DFT results

| Compound | Functional | Remark | Theoretical least direct gap [eV] |
|---|---|---|---|
| hercynite (Al2FeO4) | HSE06+D3 | D3 may have made this false | 3.72 |